Simulation summary

Ta7MnC8 in Fm-3m was studied in r2SCAN meta-GGA, where its density equals 13.35 g/cm³, its energy above competing phases equals 62 meV/atom, its cohesive energy equals 8.04 eV/atom and its states at Fermi level equals 0.35 per eV per atom.
MoY$_{3}$N$_{5}$ in Pnma was studied in r2SCAN meta-GGA, where its density equals 5.11 g/cm³, its energy above competing phases equals 5 meV/atom and its cohesive energy equals 6.15 eV/atom.
Within r2SCAN meta-GGA, Sc$_{4}$BN$_{5}$ in P2$_{1}$ is found to have a density of 4.04 g/cm³ and a cohesive energy of 6.54 eV/atom.
RhHfO4 in P21/m was studied in r2SCAN meta-GGA, where its density equals 7.51 g/cm³ and its cohesive energy equals 6.06 eV/atom.
AlCo$_{5}$ in P-62m was studied in r2SCAN meta-GGA, where its density equals 8.03 g/cm³, its energy above competing phases equals 104 meV/atom, its cohesive energy equals 4.61 eV/atom and its states at Fermi level equals 0.53 per eV per atom.
YCoB$_{2}$O$_{6}$ in P2/c was studied in r²SCAN+U, where its density equals 4.24 g/cm³.
Ni$_{10}$MnV$_{4}$ in Immm was studied in r2SCAN meta-GGA, where its density equals 8.41 g/cm³, its energy above competing phases equals 37 meV/atom, its cohesive energy equals 4.76 eV/atom and its states at Fermi level equals 0.78 per eV per atom.
Ba$_{3}$P$_{2}$F$_{4}$ in C222 was studied in r2SCAN meta-GGA, where its density equals 4.32 g/cm³, its energy above competing phases equals 34 meV/atom and its cohesive energy equals 4.91 eV/atom.
Within r2SCAN meta-GGA, MoCu$_{2}$O$_{3}$ in Immm is found to have a density of 6.49 g/cm³, an energy above competing phases of 313 meV/atom, a cohesive energy of 4.73 eV/atom and a states at Fermi level of 0.26 per eV per atom.
CoPd6B3 in P63mc was studied in r2SCAN meta-GGA, where its density equals 10.10 g/cm³, its energy above competing phases equals 76 meV/atom, its cohesive energy equals 4.98 eV/atom and its states at Fermi level equals 0.31 per eV per atom.
KV4S8 in P-6m2 was studied in r2SCAN meta-GGA, where its density equals 2.81 g/cm³, its energy above competing phases equals -1 meV/atom and its cohesive energy equals 4.50 eV/atom.
Within r2SCAN meta-GGA, elpasolite ScKRb$_{2}$F$_{6}$ is found to have a density of 3.34 g/cm³ and a cohesive energy of 4.72 eV/atom.
SnCu$_{2}$O$_{4}$ in P-1 was studied in r²SCAN+U, where its density equals 6.20 g/cm³.
FeLa$_{2}$Te$_{4}$ in P2$_{1}$/m was studied in r²SCAN+rVV10, where its density equals 6.87 g/cm³, its energy above competing phases equals 40 meV/atom, its cohesive energy equals 4.71 eV/atom and its states at Fermi level equals 0.22 per eV per atom.
strontium yttrium oxide in Cmcm (no spin) was studied in r2SCAN meta-GGA, where its density equals 5.26 g/cm³ and its cohesive energy equals 6.65 eV/atom. In the lab, SrY2O4 (Pnma) shows a density of 5.28 g/cm³ (ceramic, 298 K, bulk density of sintered sample, 98.8% dense).
Within r²SCAN+U, RuFeCaO$_{4}$ in Pnma is found to have a density of 5.72 g/cm³ and an energy above competing phases of 79 meV/atom.
Within DFT (PBEsol), Al$_{4}$CuFe$_{3}$ in I4/mmm is found to have a density of 5.99 g/cm³, an energy above competing phases of -1 meV/atom and a states at Fermi level of 0.74 per eV per atom.
Within r2SCAN meta-GGA, CaIr3 in Pc is found to have a density of 14.61 g/cm³, an energy above competing phases of 59 meV/atom, a cohesive energy of 6.21 eV/atom and a states at Fermi level of 0.87 per eV per atom.
Ni$_{3}$V$_{2}$Si in P6$_{3}$/mmc was studied in r2SCAN meta-GGA, where its density equals 7.26 g/cm³, its cohesive energy equals 5.09 eV/atom and its states at Fermi level equals 0.459 per eV per atom.
Within r2SCAN meta-GGA, Sn$_{2}$PdNb$_{2}$ in Pma2 is found to have a density of 9.00 g/cm³, an energy above competing phases of 54 meV/atom, a cohesive energy of 4.97 eV/atom and a states at Fermi level of 0.64 per eV per atom.
Within r2SCAN meta-GGA, Mo$_{2}$ZnO$_{7}$ in R-3 is found to have a density of 3.34 g/cm³, an energy above competing phases of 29 meV/atom and a cohesive energy of 5.25 eV/atom.
BiIn$_{5}$Se in P3 was studied in r²SCAN+rVV10, where its density equals 7.15 g/cm³, its energy above competing phases equals 57 meV/atom, its cohesive energy equals 2.78 eV/atom and its states at Fermi level equals 0.34 per eV per atom.
Within r2SCAN meta-GGA, Sc$_{5}$Ge$_{2}$ in P4/mmm is found to have a density of 4.04 g/cm³, an energy above competing phases of 106 meV/atom, a cohesive energy of 4.58 eV/atom and a states at Fermi level of 0.57 per eV per atom.
Within r²SCAN+U+rVV10, NbCrO$_{5}$ in P4/n is found to have a density of 4.20 g/cm³, an energy above competing phases of 104 meV/atom and a states at Fermi level of 0.30 per eV per atom.
Ge$_{6}$As$_{2}$Te$_{9}$ in R3m was studied in vdW-DF-cx, where its density equals 5.71 g/cm³, its energy above competing phases equals 165 meV/atom and its states at Fermi level equals 0.10 per eV per atom.
Within r²SCAN+rVV10, Sc$_{2}$Te$_{2}$S in R-3m is found to have a density of 4.81 g/cm³, an energy above competing phases of 97 meV/atom and a cohesive energy of 4.90 eV/atom.
LiSn2As2 in R-3m was studied in rev-vdW-DF2, where its density equals 5.48 g/cm³, its energy above competing phases equals -5 meV/atom and its states at Fermi level equals 0.26 per eV per atom.
BiPd$_{2}$Sc in Fm-3m was studied in r²SCAN+rVV10, where its density equals 10.45 g/cm³, its cohesive energy equals 4.61 eV/atom and its states at Fermi level equals 0.315 per eV per atom.
NbFeTe$_{2}$ in Pmna was studied in DFT (PBEsol), where its density equals 7.53 g/cm³, its energy above competing phases equals 25 meV/atom and its states at Fermi level equals 0.65 per eV per atom.
Within r2SCAN meta-GGA, InScBa$_{3}$N$_{4}$ in Pnna is found to have a density of 5.70 g/cm³, an energy above competing phases of 132 meV/atom and a cohesive energy of 4.39 eV/atom.
Within r2SCAN meta-GGA, Mg$_{2}$Ca$_{3}$As$_{2}$S$_{2}$ in R-3m is found to have a density of 3.03 g/cm³, an energy above competing phases of 27 meV/atom and a cohesive energy of 4.07 eV/atom.
Within r²SCAN+U+rVV10, CrTiF8 in P21 is found to have a density of 3.50 g/cm³ and an energy above competing phases of 3 meV/atom.